Calculated properties

compound, symmetry, method, result
Ca2Cu, C2/m, DFT (r2SCAN), volume 30.5 Å³ per atom
YPtZn2, Cmcm, DFT (r2SCAN), interband ε2 (3 eV) 10; interband ε2 (5 eV) 4.8
Eu₂Pt₃Si₅, "Ibam, #72", DFT (r2SCAN), states at the Fermi level 0.42 per eV per atom
LaAu₂Ga₂, "I4/mmm, #139", DFT (r2SCAN), bulk modulus 100 GPa